First-principles data

[ωB97X-D3(BJ)] gaseous MgCp(OtBu)⁺, doublet, cation of: (tert-butoxo)(cyclopentadienyl)magnesium: ZPE correction = 5.692 eV
[ωB97X-D3(BJ)] gaseous Rh(NH3)⁻, triplet, in loosely held pieces, anion of: amminerhodium: ZPE correction = 0.955 eV, smallest harmonic wavenumber = 70 cm⁻¹, highest ν_harm = 3554 cm⁻¹
[ωB97X-D3(BJ)] gaseous PdCl2(cod), name: dichloro(1,5-cyclooctadiene)palladium: ZPE correction = 5.127 eV
[ωB97X-D3(BJ)] gaseous Zr(NCO)(NMe2)3⁺, doublet, cation of: tris(dimethylamido)(isocyanato)zirconium: ZPE correction = 7.033 eV
[ωB97X-D3(BJ)] gaseous Zr(SiH3)(NMe2)3, name: tris(dimethylamido)(silyl)zirconium: ZPE correction = 7.358 eV
[ωB97X-D3(BJ)] gaseous Y(OH)(OEt)2⁺, doublet, cation of: diethoxo(hydroxo)yttrium: ZPE correction = 4.090 eV